Simulation summary

Compound	Space group	System	Method	Remark	Result
Fe2NiPtB4	Pm	1 + 1 superlattice	DFT-PBE	-	average DOS within approximately ±0.4 eV of the Fermi level 0.452 states/eV per atom; spin polarization around the Fermi energy -13.87 %; largest on-site spin moment 0.519 μB
EuCd2Sb2	P-3m1	-	RPBE	doubtful	average DOS within approximately ±0.4 eV of the Fermi level 0.065 states/eV per atom; spin polarization around the Fermi energy 34.97 %
TaNbCN	Pmma	1 + 1 superlattice	WC	-	average DOS within approximately ±0.4 eV of the Fermi level 0.412 states/eV per atom
Hf2ZrCBN	Pm	1 + 1 superlattice	WC	-	average DOS within approximately ±0.4 eV of the Fermi level 0.185 states/eV per atom
FeNiB2	Pmc21	1 + 1 superlattice	DFT-r2SCAN	doubtful: the average over energy may be far from the value at the Fermi level itself, and can even change the other way	average DOS within approximately ±0.4 eV of the Fermi level 0.354 states/eV per atom
ordered PbGe0.5Sn0.5	P-4m2	-	WC	-	average DOS within approximately ±0.4 eV of the Fermi level 0.226 states/eV per atom
FePtPdNi	Pmmm	-	DFT (LDA)	-	average DOS within approximately ±0.4 eV of the Fermi level 1.079 states/eV per atom; spin polarization around the Fermi energy -47.21 %; largest on-site spin moment 3.120 μB
PdRuFe4	Cmmm	1 + 1 superlattice	DFT-PBE	-	average DOS within approximately ±0.4 eV of the Fermi level 0.975 states/eV per atom; spin polarization around the Fermi energy -14.72 %; largest on-site spin moment 2.728 μB
Sn	P63/mmc	-	DFT-r2SCAN	doubtful	average DOS within approximately ±0.4 eV of the Fermi level 0.559 states/eV per atom
ordered NiCuAl0.5In0.5	P3m1	2 + 2 superlattice	DFT-PBEsol	-	average DOS within approximately ±0.4 eV of the Fermi level 0.605 states/eV per atom
ordered NiPdSi0.5Ge1.5	Pm	2 + 2 superlattice	SCAN	-	average DOS within approximately ±0.4 eV of the Fermi level 0.295 states/eV per atom
In4N2SbAs	Pmm2	1 + 1 superlattice	DFT (LDA)	-	average DOS within approximately ±0.4 eV of the Fermi level 0.279 states/eV per atom
In4Al2PNSb4	P-4m2	1 + 1 superlattice	DFT-PBEsol	-	average DOS within approximately ±0.4 eV of the Fermi level 0.149 states/eV per atom
SrNaHg2	Fm-3m	-	DFT (LDA)	-	average DOS within approximately ±0.4 eV of the Fermi level 0.737 states/eV per atom
NbMoSSeTe2	P3m1	2 + 2 superlattice	DFT-PBE	-	average DOS within approximately ±0.4 eV of the Fermi level 0.447 states/eV per atom; largest on-site spin moment 0.000 μB
Mn2CuCoSnGe	P-6m2	1 + 1 superlattice	DFT-PBEsol	-	average DOS within approximately ±0.4 eV of the Fermi level 0.758 states/eV per atom; spin polarization around the Fermi energy -24.07 %; largest on-site spin moment 2.934 μB